DFT results

crystal	space group	system	method	remark	result
CdGaSbS	R3m	pair of Cd_Ga and Ga_Cd antisite defects, charge: 0	r²SCAN+rVV10	-	formation energy of a close antisite pair 1.26 eV
InPS4	I-4	arsenic substituting for sulfur	r²SCAN with HSE06 band edges	-	unpaired electron count at charge +1 0.00; unpaired electron count at charge 0 1; unpaired electron count at charge -1 0.00
Sr4Ta2O9	P6_3/m	lithium substituting for strontium, site 4f at 1/3 2/3 0.14	DD-RSH-CAM	-	(+1/-1) level relative to the valence band maximum 2.41 eV; (+1/-1) level's depth below the conduction band minimum 5.21 eV
1T-lithium vanadium disulfide	-	-	DFT (r2SCAN)	-	E_f -1.37 eV/atom
NaPrTiO4	P4/nmm	(100) surface, ending in NaPrTiO4 over NaPrTiO4, from the bulk band edges	hybrid DFT (HSE06)	4f levels left out	ionization energy 5.82 eV
ordered Mg0.5Cd0.5Te	Pmn2_1	magnesium vacancy	r²SCAN+rVV10 with HSE06 band edges	further charges may be stable	unpaired electron count at charge +2 0.00; unpaired electron count at charge 0 0.00; unpaired electron count at charge -1 1; unpaired electron count at charge -2 0.00
dicalcium silicate	P2_1/c	(001) facet, outermost layer O, subsurface 2 Ca, from the bulk band edges	DFT (r2SCAN)	-	EA 0.70 eV
Ti3NbO8	P2/m	(10-2) facet, outermost layer O, subsurface O and Ti3NbO4	r²SCAN+U	-	surface energy γ 0.67 J m⁻²
CdSn2Cl6	C2/m	-	r²SCAN+rVV10	-	exfoliation energy (E_exf) 21.1 meV Å⁻²; energy per atom required to isolate a layer from the bulk 104 meV atom⁻¹; exfoliation energy E_exf with the layer frozen at its bulk geometry 25.9 meV Å⁻²
γ-lithium iodate	-	(110) facet, outermost layer O, subsurface I and O	DFT (r2SCAN)	-	outward displacement of the outermost O atoms relative to the slab centre 0.13 Å
Nb3Te0.5Sb0.5	Pm-3n	random-alloy phase	DFT (r2SCAN)	-	E_f -0.31 eV/atom
MnCo2Ga3	P4/mmm	(001) facet, outermost layer a half-occupied layer of Mn, subsurface Ga	DFT (r2SCAN)	-	outward displacement of the outermost Mn atoms relative to the slab centre -0.18 Å